{"formula": "spinel CuS4Zr2", "case": "(1 1 1) surface plane", "xc": "r2SCAN+rVV10", "work function Φ [eV]": 3.90}